{"formula": "KCaBiI6", "sg": "P312, No. 149", "case": "biaxial ε∥ = +0.8%, (0001) plane", "xc": "DFT (PBEsol)", "elastic strain energy [meV/atom]": 0.395, "average in-plane stress (σxx + σyy)/2 (tensile > 0) [GPa]": 0.174}
{"formula": "AgBiOSe", "sg": "P4/nmm", "case": "+3% biaxial strain in the (110) plane, other dimensions held", "xc": "SevenNet-l3i5+D3(BJ) (machine-learned potential)", "elastic strain energy [meV/atom]": 17.26, "average in-plane stress (σxx + σyy)/2 (tensile > 0) [GPa]": 4.575}
{"formula": "AlIn3P4", "sg": "P-43m, No. 215", "case": "ε_[111] = -1%, uniaxial", "xc": "PET-MAD-S 1.6 (machine-learned potential)", "elastic strain energy [meV/atom]": 0.828, "σ_uniaxial (tensile > 0) [GPa]": -1.105}
{"formula": "In3GaTeS3", "sg": "Pm, No. 6", "case": "biaxial ε∥ = +1.5%, (001) plane", "xc": "DFT (r2SCAN)", "elastic strain energy [meV/atom]": 1.598, "average in-plane stress (σxx + σyy)/2 (tensile > 0) [GPa]": 0.643}
{"formula": "3R-MoSe2", "case": "ε_[11-20] = +0.75%, uniaxial", "xc": "rev-vdW-DF2", "elastic strain energy [meV/atom]": 0.524, "σ_uniaxial (tensile > 0) [GPa]": 1.174}
{"formula": "InTaO4", "sg": "C2/m, No. 12", "case": "ε_[010] = +1.5%, uniaxial", "xc": "DFT (PBEsol)", "elastic strain energy [meV/atom]": 2.169, "σ_uniaxial (tensile > 0) [GPa]": 3.264}
{"formula": "BaCa2P2", "sg": "P-3m1, No. 164", "case": "ε_[11-20] = +3%, uniaxial", "xc": "MACE-MPA-0 (machine-learned potential)", "elastic strain energy [meV/atom]": 4.199, "σ_uniaxial (tensile > 0) [GPa]": 1.479}
{"formula": "MgLa2SnO6", "sg": "R-3", "case": "+0.8% uniaxial strain along [0001]", "xc": "optPBE-vdW", "elastic strain energy [meV/atom]": 0.442, "σ_uniaxial (tensile > 0) [GPa]": 1.512}
{"formula": "RuCo2NiSi8", "sg": "P4/mmm, No. 123", "case": "biaxial ε∥ = +1%, (001) plane", "xc": "DFT (r2SCAN)", "elastic strain energy [meV/atom]": 1.047, "average in-plane stress (σxx + σyy)/2 (tensile > 0) [GPa]": 1.157}
{"formula": "SiC", "sg": "P-6m2, No. 187", "case": "ε_[11-20] = +1%, uniaxial", "xc": "rev-vdW-DF2", "elastic strain energy [meV/atom]": 1.954, "σ_uniaxial (tensile > 0) [GPa]": 4.553}
{"formula": "In2S", "sg": "Cmcm, No. 63", "case": "biaxial ε∥ = -3%, (001) plane", "xc": "DFT (r2SCAN)", "remark": "doubtful", "elastic strain energy [meV/atom]": 20.27}
{"formula": "rock-salt ZrN", "case": "ε_[111] = +3%, uniaxial", "xc": "PET-OMAD-S (machine-learned potential)", "elastic strain energy [meV/atom]": 7.642, "σ_uniaxial (tensile > 0) [GPa]": 7.056}
{"formula": "BaCaS2", "sg": "R-3m, No. 166", "case": "under biaxial strain of +1.6% in the (0001) plane, other dimensions fixed", "xc": "DFT (PBEsol)", "elastic strain energy [meV/atom]": 4.587, "average in-plane stress (σxx + σyy)/2 (tensile > 0) [GPa]": 1.764}
{"formula": "Zr2CoSi2", "sg": "C2/m, No. 12", "case": "ε_[010] = +0.8%, uniaxial", "xc": "PET-MAD-S 1.6 (machine-learned potential)", "elastic strain energy [meV/atom]": 0.468, "σ_uniaxial (tensile > 0) [GPa]": 1.193}
{"formula": "Mg2Cd2HgTe5", "sg": "Imm2", "case": "-1.6% biaxial strain in the (100) plane", "xc": "DFT (r2SCAN)", "elastic strain energy [meV/atom]": 3.444, "average in-plane stress (σxx + σyy)/2 (tensile > 0) [GPa]": -0.995}
{"formula": "ferroelectric orthorhombic HfO2", "case": "ε_[100] = -0.5%, uniaxial", "xc": "DFT (PBEsol)", "elastic strain energy [meV/atom]": 0.280, "σ_uniaxial (tensile > 0) [GPa]": -1.632}
{"formula": "Mg2La2Pd", "sg": "I4/mmm, No. 139", "case": "biaxial ε∥ = -1.5%, (001) plane", "xc": "hybrid DFT (HSE06)", "remark": "doubtful", "elastic strain energy [meV/atom]": 2.629}
{"formula": "Al2InP3", "sg": "P6_322, No. 182", "case": "under biaxial strain of -3.6% in the (10-10) plane, other dimensions fixed", "xc": "PET-OMAD-S (machine-learned potential)", "elastic strain energy [meV/atom]": 34.29, "average in-plane stress (σxx + σyy)/2 (tensile > 0) [GPa]": -9.463}
{"formula": "AsSeCl", "sg": "P3m1, No. 156", "case": "biaxial ε∥ = -1.5%, (0001) plane", "xc": "vdW-DF-C09", "elastic strain energy [meV/atom]": 3.472, "average in-plane stress (σxx + σyy)/2 (tensile > 0) [GPa]": -1.654}
{"formula": "HgZnS2", "sg": "Pna2_1, No. 33", "case": "under biaxial strain of +2% in the (001) plane, other dimensions fixed", "xc": "Stillinger-Weber (force field)", "elastic strain energy [meV/atom]": 8.650, "average in-plane stress (σxx + σyy)/2 (tensile > 0) [GPa]": 3.043}
{"formula": "BeMg3Te4", "sg": "Cm, No. 8", "case": "[010] axis strained by -1.5%, remaining dimensions unchanged", "xc": "DFT (r2SCAN)", "elastic strain energy [meV/atom]": 1.419, "σ_uniaxial (tensile > 0) [GPa]": -1.001}
{"formula": "gamma-InSe", "sg": "R3m", "case": "+3% shear strain between [1-100] and [0001]", "xc": "r2SCAN+D3(BJ)", "elastic strain energy [meV/atom]": 0.850, "shear stress [GPa]": 0.319}
{"formula": "PH4Br", "sg": "P4/nmm, No. 129", "case": "[100]–[001] shear strain: +4.5%", "xc": "MACE-MPA-0+D3(BJ) (machine-learned potential)", "elastic strain energy [meV/atom]": 1.583, "shear stress [GPa]": 0.836}
{"formula": "BaCu2GeSe4", "sg": "I222, No. 23", "case": "biaxial ε∥ = +0.75%, (001) plane", "xc": "r2SCAN+rVV10", "elastic strain energy [meV/atom]": 0.694, "average in-plane stress (σxx + σyy)/2 (tensile > 0) [GPa]": 0.585}
{"formula": "SrZnO2", "sg": "R-3m", "case": "+2.4% biaxial strain in the (0001) plane", "xc": "DFT (r2SCAN)", "elastic strain energy [meV/atom]": 5.288, "average in-plane stress (σxx + σyy)/2 (tensile > 0) [GPa]": 2.051}
{"formula": "BaCa4Te5", "sg": "C2/m, No. 12", "case": "under biaxial strain of -4.5% in the (001) plane, other dimensions fixed", "xc": "DFT (r2SCAN)", "elastic strain energy [meV/atom]": 46.54, "average in-plane stress (σxx + σyy)/2 (tensile > 0) [GPa]": -5.348}
{"formula": "wurtzite BeS", "sg": "P6_3mc, No. 186", "case": "biaxial ε∥ = -1.5%, (11-20) plane", "xc": "SevenNet-l3i5+D3(BJ) (machine-learned potential)", "elastic strain energy [meV/atom]": 3.757, "average in-plane stress (σxx + σyy)/2 (tensile > 0) [GPa]": -2.872}
{"formula": "GePTe3", "sg": "R-3, No. 148", "case": "under biaxial strain of +3% in the (0001) plane, other dimensions fixed", "xc": "DFT (LDA)", "elastic strain energy [meV/atom]": 15.87, "average in-plane stress (σxx + σyy)/2 (tensile > 0) [GPa]": 2.859}
{"formula": "W2IrNi", "sg": "Pmm2, No. 25", "case": "ε_[100] = +3%, uniaxial", "xc": "hybrid DFT (HSE06)", "remark": "doubtful", "elastic strain energy [meV/atom]": 17.24}
{"formula": "hexagonal graphite (C)", "case": "ε_[1-100] = +1%, uniaxial", "xc": "vdW-DF3-opt1", "elastic strain energy [meV/atom]": 2.540, "σ_uniaxial (tensile > 0) [GPa]": 10.19}
{"formula": "ScAlN2", "sg": "I4_1/amd, No. 141", "case": "biaxial ε∥ = -4.5%, (110) plane", "xc": "DFT (PBEsol)", "elastic strain energy [meV/atom]": 75.56, "average in-plane stress (σxx + σyy)/2 (tensile > 0) [GPa]": -28.77}
{"formula": "delafossite YCuO2", "sg": "R-3m, No. 166", "case": "ε_[11-20] = -1%, uniaxial", "xc": "optB88-vdW", "elastic strain energy [meV/atom]": 0.780, "σ_uniaxial (tensile > 0) [GPa]": -1.498}